{"compound": "HgTlInSnBr₄", "space_group": "Cm", "method": "PBEsol", "average volume per atom [Å^3/atom]": 31.1}
{"compound": "HfRuI₄Br₂", "space_group": "C2/m", "method": "r²SCAN+D3(BJ)", "remark": "doubtful: the cell and its end members may not have kept one structure", "mixing energy relative to HfRuI₆ and HfRuBr₆ in the P3̄1m structure [meV per atom]": 0.471}
{"compound": "TiPtS₂Se₂", "space_group": "P3m1", "system": "-2% uniaxial strain parallel to [11̄00]", "method": "rVV10", "remark": "without LO-TO splitting", "highest optical phonon frequency at Γ [cm-1]": 317}
{"compound": "Lu2Ga2SiGe3O14", "space_group": "C2/m", "method": "HSE06", "calculated energy gap [eV]": 3.50}
{"compound": "AlB₂N₃", "space_group": "I4̄m2", "system": "P = 4.5 GPa", "method": "r2SCAN", "calculated E_g^dir [eV]": 4.182}
{"compound": "Sr₂Ni₂Si₅Ge", "space_group": "Amm2", "system": "P = 2 GPa", "method": "r²SCAN+rVV10", "average volume per atom [Å^3/atom]": 16.8}
{"compound": "Cs₄BaSr₃Bi₄", "space_group": "I4̄2m", "system": "+1.6% biaxial (001) strain at constant perpendicular cell length", "method": "PBEsol", "remark": "without LO-TO splitting", "highest optical phonon frequency at Γ [cm-1]": 128}
{"compound": "SrLaYAg", "space_group": "P4mm", "method": "optPBE-vdW", "remark": "without LO-TO splitting", "highest optical phonon frequency at Γ [cm-1]": 124}